Crystal  Symmetry  System  Functional  Remark  Result
ZrNbSi2Bi2  P4mm  -  r2SCAN meta-GGA  -  frequency of the lowest Γ-point optical mode (negative values denote imaginary frequencies) 84.73 cm-1
InGa2NAsP  Pm, No. 6  Pm order with 67% unlike pairs  rMS-RPBEl  doubtful: it includes the strain energy of another functional's geometry  formation energy per atom -0.13 eV atom⁻¹
Mg5ZnSe3Te3  P3m1, No. 156  -  r2SCAN meta-GGA  -  average electron effective mass 0.20 m0
C8H8OS2  P-1  +1.5% biaxial strain in the (001) plane  HISS  -  average electron effective mass 4.05 m0
W2RhAl3  R-3m, No. 166  -  DFT (PBEsol)  -  calculated VBM–CBM gap 0.00 eV
Y2FeC2  C2/m, No. 12  +1.5% biaxial strain in the (001) plane  r2SCAN meta-GGA  -  mean density of states in a window of roughly ±0.2 eV centred on EF 0.540 states/eV per atom; spin polarization P close to the Fermi level -3.89 %; largest local spin magnetic moment μ_spin 1.359 μB
Au2Pb5  R-3m, No. 166  -  r2SCAN meta-GGA  -  cell volume per atom 29.2 Å³/atom
UPtGa  P-62m, No. 189  -  SevenNet-l3i5 (machine-learned potential)  -  frequency of the lowest Γ-point optical mode (negative values denote imaginary frequencies) 47.65 cm-1